Calculated properties

crystal	space group	method	ΔE_mix vs. I-4 BeCd4S5 and I-4 BeHg4S5 [meV atom⁻¹]
Hg3CdBeS5	No. 1	PBEsol	0.300
HgCd3BeS5	No. 1	PBEsol	0.175